Simulation summary

crystal & symmetry & functional & result \\
\hline
Cr$_{2}$FeCuO$_{7}$ & P1, #1 & r2SCAN+U & elastic constant (C11) 181 GPa; elastic constant (C12) 85.6 GPa; elastic constant (C13) 65.0 GPa; elastic constant (C22) 163 GPa; elastic constant (C23) 59.2 GPa; elastic constant (C33) 160 GPa \\
PtAlTe4 & C2/m & r2SCAN+rVV10 & elastic constant (C44) 22.9 GPa; elastic constant (C55) 20.1 GPa; elastic constant (C66) 29.8 GPa; elastic constant (C15) -2.2 GPa; elastic constant (C25) -9.3 GPa; elastic constant (C35) -22.7 GPa \\
In$_{5}$Sr$_{5}$Si & P$\bar{6}$m2, #187 & DFT-r2SCAN & elastic constant (C11) 50.6 GPa; elastic constant (C12) 26.8 GPa; elastic constant (C13) 24.4 GPa; elastic constant (C33) 62.3 GPa; elastic constant (C44) 15.1 GPa \\
Ga$_{2}$SrSe$_{2}$S$_{2}$ & Cccm, #66 & r2SCAN+rVV10 & elastic constant (C11) 112 GPa; elastic constant (C12) 20.4 GPa; elastic constant (C13) 21.7 GPa; elastic constant (C22) 63.8 GPa; elastic constant (C23) 19.3 GPa; elastic constant (C33) 65.1 GPa \\
MnYO$_{3}$ & P2$_{1}$/m, #11 & r2SCAN+U & elastic constant (C44) 80.9 GPa; elastic constant (C55) 53.7 GPa; elastic constant (C66) 110 GPa; elastic constant (C15) 47.5 GPa; elastic constant (C25) 25.2 GPa; elastic constant (C35) 31.7 GPa \\
C15H14CoN2O4 & P-1 & r2SCAN+rVV10 & elastic constant (C45) -5.4 GPa; elastic constant (C46) -1.2 GPa; elastic constant (C56) -3.7 GPa \\
Zn$_{2}$Pt$_{3}$La$_{2}$ & Cmcm, #63 & DFT-r2SCAN & elastic constant (C44) 15.0 GPa; elastic constant (C55) 49.2 GPa; elastic constant (C66) 7.2 GPa \\
BiZnAg & C2/m, #12 & r2SCAN+rVV10 & elastic constant (C44) 20.5 GPa; elastic constant (C55) 19.2 GPa; elastic constant (C66) 21.7 GPa; elastic constant (C15) 11.5 GPa; elastic constant (C25) -8.2 GPa; elastic constant (C35) -5.9 GPa \\
CrP$_{2}$O$_{7}$ & P2$_{1}$, #4 & r2SCAN+U & elastic constant (C46) -21.9 GPa \\
Rb6AlSb3 & P21/m & r2SCAN+rVV10 & elastic constant (C46) -1.6 GPa \\
BaGeO3 & P-1 & DFT-r2SCAN & elastic constant (C11) 113 GPa; elastic constant (C12) 37.2 GPa; elastic constant (C13) 49.1 GPa; elastic constant (C22) 114 GPa; elastic constant (C23) 43.4 GPa; elastic constant (C33) 84.6 GPa \\
Ta4GaC3 & P63/mmc & DFT-r2SCAN & elastic constant (C11) 467 GPa; elastic constant (C12) 160 GPa; elastic constant (C13) 162 GPa; elastic constant (C33) 391 GPa; elastic constant (C44) 183 GPa \\
Hf$_{3}$B$_{4}$ & Immm, #71 & DFT-r2SCAN & elastic constant (C11) 544 GPa; elastic constant (C12) 104 GPa; elastic constant (C13) 74.1 GPa; elastic constant (C22) 424 GPa; elastic constant (C23) 125 GPa; elastic constant (C33) 434 GPa \\
V$_{4}$OF$_{11}$ & P1, #1 & r2SCAN+U & elastic constant (C44) 27.3 GPa; elastic constant (C55) 23.6 GPa; elastic constant (C66) 86.7 GPa; elastic constant (C14) 13.2 GPa; elastic constant (C15) -2.3 GPa; elastic constant (C16) 1.1 GPa \\
Ca2IrSi2 & C2/m & DFT-r2SCAN & elastic constant (C44) 62.7 GPa; elastic constant (C55) 49.6 GPa; elastic constant (C66) 57.6 GPa; elastic constant (C15) -17.1 GPa; elastic constant (C25) 4.9 GPa; elastic constant (C35) -1.1 GPa \\
ZnPt$_{6}$Ir & C2/m, #12 & DFT-r2SCAN & elastic constant (C46) -0.5 GPa \\